First-principles data

Task: estimate the GFN1-xTB (tight binding) result for NiAs-type AlAs (P6₃/mmc) (uniaxial strain ∥ [0001]: +1%) (remark: doubtful: it relaxed to a cell whose proportions differ from the given one's by over 8%).
Answer: lowest optical phonon at the zone centre (negative if imaginary) 111.9 cm⁻¹

Q: What does PBEsol+DMFT give for PtNi₂Al₃ (P4/mmm)?
A: The largest lasting moment of a d shell in the paramagnet is 0.026 μB, the largest instantaneous moment of a d shell is 0.931 μB and the mass enhancement of the quasiparticles is 1.099.

Task: estimate the HSE06 result for Tl₂BaSn₂Te₄ (C2/m).
Answer: calculated band gap 0.71 eV

Task: estimate the PBEsol result for Mn₂FeGe (P4/mmm).
Answer: elastic constant C12 146.5 GPa, elastic constant C13 179.3 GPa, elastic constant C33 283.1 GPa, elastic constant C44 156.7 GPa, largest spin moment on one atom 2.026 μB and Poisson's ratio (Hill average) 0.288

Q: What does r2SCAN give for Ca2Zn3Si (R-3m) (remark: without LO-TO splitting)?
A: The highest zone-center phonon is 231 cm⁻¹.

Task: estimate the HSE06+BSE result for AlAsO₄ (I4̄) ((001) biaxial strain, ε∥ = +3%, ε⊥ = 0).
Answer: binding energy of the lowest direct exciton 1.933 eV, energy of the lowest bright exciton 5.358 eV and refractive index at 589 nm with excitons 1.571
Experimentally, unstrained AlAsO4 (trigonal, P3121) has a refractive index of 1.596 (at 589.6 nm).

Task: estimate the PBEsol result for Rb₂Na₂HgAs₂ (R3̄m).
Answer: elastic constant C33 39.27 GPa, elastic constant C44 2.28 GPa and longitudinal speed of sound in a polycrystal 2.452 km/s

Task: estimate the HSE06@PBE result for antifluorite Na₂Se.
Answer: calculated band gap 2.93 eV

Q: What does r2SCAN give for CsNdS₂ (P6₃/mmc)?
A: The volume is 31.2 Å³ per atom.

Task: estimate the WC result for PtPd₃ (I4/mmm).
Answer: density of states within about 0.2 eV of the Fermi level 2.057 states/eV per atom, mean Fermi velocity 2.657 10⁵ m/s and energy relative to the Pm-3m structure 5.23 meV/atom

Q: What does PBEsol give for Ir₃Zn (Pmmm)?
A: The Poisson's ratio (Hill average) is 0.312, the longitudinal speed of sound in a polycrystal is 4.968 km/s, the transverse speed of sound in a polycrystal is 2.594 km/s and the elastic Debye temperature is 359.7 K.

Q: What does HSE06 give for InB₂N₃ (P3m1)?
A: The calculated band gap is 1.07 eV.